Calculated properties

According to rVV10, a substitutional I impurity at the Te site (site 1 of 6) in In₃SbTe₆ in P2₁/m, No. 11 (on 1 of 24 sublattice sites) has a density of states within about 0.4 eV of the Fermi level of 0.322 states/eV per atom.
According to r2SCAN, a (101̄0) slab of Na₃Ba₃AsSb₂ (thickness t ≈ 7 Å (ordered-cell indices), Sr substitution at the outermost Ba sites) has an electron affinity of 2.9 eV.
According to r2SCAN+rVV10, a substitutional Pd impurity at the vanadium site in VCo₃ in Pm3̄m, No. 221 (on 1 of 8 sublattice sites) has a substitution energy of 2.9 eV.
At the PET-MAD-S 1.6 (machine-learned potential) level, a substitutional Cu impurity at the Pd site in MgHfPd₂ in P6₃/mmc, No. 194 (on 1 of 16 sublattice sites) shows a substitution energy of 1.0 eV.